DFT results

When Cl2CsHI2 [#12] is calculated with vdW-DF-cx, the E_f is -0.91 eV atom⁻¹. We ran rev-vdW-DF2, at 0 K, by one route on Ca3SnGe2Te6 [Pm] and found that its spontaneous polarization is 22.2 μC/cm2. When the palladium aluminum oxide PdAlO2 [#166] is calculated with PBE, the net spin moment is 0.00 Bohr magnetons per atom. We ran r2SCAN on O6PbSi2 [#5] and found that its mass per unit volume is 4.66 g/cm³, its ΔE vs. competing phases is 144 meV per atom and its cohesive energy of the solid is 5.44 eV atom⁻¹. We ran r2SCAN on BaBrHO [#186] and found that its maximum longitudinal piezoelectric stress coefficient is 0.23 C/m2, its hydrostatic piezoelectric coefficient dh is 1.0 pC/N, its max. k_t² is 2.4 %, its minimum principal converse piezoelectric coefficient d with the field along the polar axis is -2.0 pC/N and its max. clamped-film piezoelectric constant e31,f is 0.35 C/m2. When the lanthanum cobalt gallium oxide La2CoGaO6 [#83] is calculated with r2SCAN+U, the net spin moment is 0.00 Bohr magnetons per atom. We ran r2SCAN on the praseodymium lead nitride Pr2PbN [#194] (remark: 4f levels left out) and found that its computed band gap Eg is 0.00 eV. We ran r2SCAN+rVV10 on the rubidium yttrium telluride RbYTe2 [#194] and found that its four-phonon (4ph) share of scattering among the phonons responsible for heat transport at 300 K from the Peierls–Boltzmann equation in r2SCAN is 10 % and its largest principal value of the r2SCAN BTE lattice thermal conductivity tensor at 300 K is 3.09 W/(m K).